* the gas-phase reaction GaH2(NEt2) → GaH2 + NEt2: a collision-limit estimate on ωB97M(2)//PBE0-D3(BJ) (remark: not checked against measurements) log10 of an upper bound on the high-pressure rate constant in s⁻¹ at 200 °C -18.9, log10 of an upper bound on the high-pressure rate constant in s⁻¹ at 300 °C -12.3, log10 of an upper bound on the high-pressure rate constant in s⁻¹ at 400 °C -7.8
* gas-phase reaction ZrBr3 → ZrBr2 + Br: a collision-limit estimate on PBE0-D3(BJ) (remark: not checked against measurements; a ground state's spin is unsure) log10 of an upper bound on the high-pressure rate constant in s⁻¹ at 200 °C -31.5, log10 of an upper bound on the high-pressure rate constant in s⁻¹ at 300 °C -23.0, log10 of an upper bound on the high-pressure rate constant in s⁻¹ at 400 °C -17.0
* the gas-phase reaction Se(iPr)2 → Se(iPr) + iPr: a collision-limit estimate on PBE0-D3(BJ) (remark: not checked against measurements) log10 of an upper bound on the high-pressure rate constant in s⁻¹ at 200 °C -7.4, log10 of an upper bound on the high-pressure rate constant in s⁻¹ at 300 °C -2.5, log10 of an upper bound on the high-pressure rate constant in s⁻¹ at 400 °C 0.9
* gas-phase reaction ZrEt(OMe)3 → ZrEt(OMe)2 + OMe: a collision-limit estimate on ωB97M(2)//PBE0-D3(BJ) (remark: not checked against measurements) log10 of an upper bound on the high-pressure rate constant in s⁻¹ at 200 °C -35.7, log10 of an upper bound on the high-pressure rate constant in s⁻¹ at 300 °C -26.1, log10 of an upper bound on the high-pressure rate constant in s⁻¹ at 400 °C -19.4